Simulation summary

PBEsol run on YIn2GaAl3N7 [Cm] finished: energy of mixing from In3GaAl3N7 and Y3GaAl3N7 in the Cm structure = -2.282 meV/atom